crystal  space group  system  theory  remark  result
ordered Ge0.75Si0.25  P21/m  ε_biax = +2% in the (001) plane  LDA  -  ΔE vs. the undeformed cell 9.399 meV per atom; avg. in-plane stress (+ = tension) 3.431 GPa
Ba2InTe4  P21/m  (001) plane strained biaxially by +3%, remaining dimensions unchanged  PET-OMAD-S (machine-learned potential)  -  ΔE vs. the undeformed cell 11.86 meV per atom; avg. in-plane stress (+ = tension) 1.622 GPa
LaAgW2O8  I-4  +1% [110] uniaxial strain  r²SCAN  -  ΔE vs. the undeformed cell 0.304 meV per atom; uniaxial normal stress (compression negative) 0.832 GPa
Cd2Hg3S5  R3m  -2.4% uniaxial strain along [1-100]  PET-MAD-S 1.6 (machine-learned potential)  -  ΔE vs. the undeformed cell 1.660 meV per atom; uniaxial normal stress (compression negative) -0.828 GPa
chalcopyrite CuGaS2  I-42d  (110) plane strained biaxially by -3.6%, remaining dimensions unchanged  PET-OMAD-S (machine-learned potential)  -  ΔE vs. the undeformed cell 31.24 meV per atom; avg. in-plane stress (+ = tension) -8.251 GPa
C6H6N2O4S  Cc  under +0.75% shear between [001] and [010]  MACE-MPA-0+D3(BJ) (machine-learned potential)  doubtful: it relaxed to a cell whose proportions differ from the given one's by over 8%  ΔE vs. the undeformed cell 0.011 meV per atom; shearing stress (τ) 0.033 GPa
ordered LaAu2ZnAl0.5Ga0.5  C222  under +1.8% shear between [100] and [010]  GGA-PBEsol  -  ΔE vs. the undeformed cell 0.649 meV per atom; shearing stress (τ) 0.560 GPa
In3Ga4SbAs6  R3m  ε_biax = -1% in the (0001) plane  r²SCAN  -  ΔE vs. the undeformed cell 2.353 meV per atom; avg. in-plane stress (+ = tension) -1.393 GPa
ordered Ta0.5Nb0.5Zn2Tl  P4/mmm  ε_biax = +0.5% in the (110) plane  PET-OMat-S (machine-learned potential)  -  ΔE vs. the undeformed cell 0.539 meV per atom; avg. in-plane stress (+ = tension) 0.954 GPa
InAlS3  R3c  ε_biax = +2% in the (0001) plane  GGA-PBEsol  -  ΔE vs. the undeformed cell 8.463 meV per atom; avg. in-plane stress (+ = tension) 3.490 GPa
Y2SnC  P63/mmc  -3.6% [11-20] uniaxial strain  PET-OMat-S (machine-learned potential)  -  ΔE vs. the undeformed cell 12.69 meV per atom; uniaxial normal stress (compression negative) -4.966 GPa
Ga3NAs2  I-4m2  +0.8% biaxial strain in the (001) plane  PET-OMat-S+D3(BJ) (machine-learned potential)  -  ΔE vs. the undeformed cell 1.101 meV per atom; avg. in-plane stress (+ = tension) 1.183 GPa
ordered Sr0.5Ca0.5Y2O4  F-43m  (001) plane strained biaxially by -2.4%, remaining dimensions unchanged  GGA-PBEsol  -  ΔE vs. the undeformed cell 15.75 meV per atom; avg. in-plane stress (+ = tension) -6.708 GPa
KPH  P1  +1.5% [100] uniaxial strain  PET-OMat-S (machine-learned potential)  doubtful: this method may have relaxed the cell to another structure than the given one  ΔE vs. the undeformed cell 0.364 meV per atom; uniaxial normal stress (compression negative) 0.258 GPa
Ni2Cu3  Immm  ε_biax = +1% in the (100) plane  MACE-MPA-0 (machine-learned potential)  -  ΔE vs. the undeformed cell 2.044 meV per atom; avg. in-plane stress (+ = tension) 2.811 GPa
Mn3Sn  Fm-3m  -4.5% [001] uniaxial strain  OFR2  not the ground state; doubtful  ΔE vs. the undeformed cell 1.162 meV per atom; uniaxial normal stress (compression negative) -1.047 GPa
ordered Sn0.25Ge0.75O2  C2/m  -1% [100] uniaxial strain  PET-OMAD-S+D3(BJ) (machine-learned potential)  -  ΔE vs. the undeformed cell 0.577 meV per atom; uniaxial normal stress (compression negative) -1.879 GPa
KRuBi2O6  R3  (0001) plane strained biaxially by -3.6%, remaining dimensions unchanged  PET-OMat-S (machine-learned potential)  -  ΔE vs. the undeformed cell 31.09 meV per atom; avg. in-plane stress (+ = tension) -9.382 GPa
ordered Sn0.2Ge0.8S0.6Te0.4  R3m  ε_biax = +0.8% in the (0001) plane  GGA-PBEsol  -  ΔE vs. the undeformed cell 0.823 meV per atom; avg. in-plane stress (+ = tension) 0.792 GPa
Co5Pd4Ni  P3m1  +1% [1-100] uniaxial strain  PET-OMat-S (machine-learned potential)  -  ΔE vs. the undeformed cell 0.777 meV per atom; uniaxial normal stress (compression negative) 1.949 GPa
SiO2  Ia-3d  (111) plane strained biaxially by +1.5%, remaining dimensions unchanged  GGA-PBEsol  -  ΔE vs. the undeformed cell 4.919 meV per atom; avg. in-plane stress (+ = tension) 2.986 GPa
double perovskite NaLa2TaO6  -  ε_biax = -0.5% in the (001) plane  GGA-PBEsol  -  ΔE vs. the undeformed cell 0.536 meV per atom; avg. in-plane stress (+ = tension) -1.035 GPa
Ag2CdGeTe4  I-42m  -4.5% uniaxial strain along [100]  PET-OMAD-S (machine-learned potential)  -  ΔE vs. the undeformed cell 4.939 meV per atom; uniaxial normal stress (compression negative) -0.992 GPa
GeAsSe  Pnna  (001) plane strained biaxially by +2.25%, remaining dimensions unchanged  r2SCAN+D3(BJ)  -  ΔE vs. the undeformed cell 8.047 meV per atom; avg. in-plane stress (+ = tension) 2.242 GPa
La2Cu2O5  Pbam  ε_biax = +2.4% in the (001) plane  MACE-MPA-0 (machine-learned potential)  -  ΔE vs. the undeformed cell 8.286 meV per atom; avg. in-plane stress (+ = tension) 4.162 GPa
Mg2TiO4  Imma  ε_biax = -2.4% in the (010) plane  GGA-PBEsol  -  ΔE vs. the undeformed cell 11.25 meV per atom; avg. in-plane stress (+ = tension) -6.830 GPa
TlCu3Se2  C2/m  (001) plane strained biaxially by +3%, remaining dimensions unchanged  GGA-PBEsol  -  ΔE vs. the undeformed cell 10.85 meV per atom; avg. in-plane stress (+ = tension) 2.770 GPa
ordered Ge0.6Sn0.4Se0.2Te0.8  Imm2  ε_biax = +3% in the (001) plane  r²SCAN  -  ΔE vs. the undeformed cell 14.38 meV per atom; avg. in-plane stress (+ = tension) 2.587 GPa
Ta7Mo  I4/mmm  ε_biax = +0.5% in the (001) plane  EAM (force field)  -  ΔE vs. the undeformed cell 0.656 meV per atom; avg. in-plane stress (+ = tension) 1.190 GPa
In3GaAs2Sb2  Pmm2  +1.5% biaxial strain in the (001) plane  r²SCAN  -  ΔE vs. the undeformed cell 3.017 meV per atom; avg. in-plane stress (+ = tension) 1.072 GPa
Ba2SnTe3  C2/c  -1.5% biaxial strain in the (001) plane  GGA-PBEsol  -  ΔE vs. the undeformed cell 3.564 meV per atom; avg. in-plane stress (+ = tension) -0.955 GPa
ordered Hf0.25Zr0.75N  C2/m  ε = +1.5% along [100], all other strain components zero  SevenNet-l3i5 (machine-learned potential)  -  ΔE vs. the undeformed cell 3.046 meV per atom; uniaxial normal stress (compression negative) 5.299 GPa